DFT results

r2SCAN+rVV10 run on In1 N1 Zr3 in Cmcm, no. 63 finished: bulk elastic modulus = 139 GPa
r2SCAN run on Bi2 Se9 Sr9 Y2 in C2/m, no. 12 finished: bulk elastic modulus = 45 GPa